Calculated properties

compound & space group & method & remark & energy of mixing from WMoTe4 and WZrTe4 in the Pmn21 structure [meV/atom] \\
\hline
W2ZrMoTe8 & Pm & LDA & doubtful: it includes the strain energy of another functional's geometry & 7.959 \\